{"compound": "uncovered (111) face of iridium", "system": "surface Ir atom (bonded to 9 Ir, and to N of the adsorbate; 0.2 Å above the adsorbate-free surface's top heavy atom; one of 3 alike) beside intact adsorbed Ta(NtBu)(NEt2)3, surface coverage 0.63 nm⁻²", "method": "r2SCAN ΔSCF on r2SCAN+rVV10 geometries", "remark": "its lab check passed, but had no case like this", "Ir 4f7/2 binding energy (referenced to the Fermi level, calibrated to one measured line) [eV]": 60.61, "Ir 4f7/2 binding energy shift relative to the substrate peak [eV]": -0.20, "Ir 4f7/2 XPS shift due to initial-state effects, measured from the substrate's own peak [eV]": -0.30, "final-state component of the Ir 4f7/2 CLS (referenced to the substrate line) [eV]": 0.10}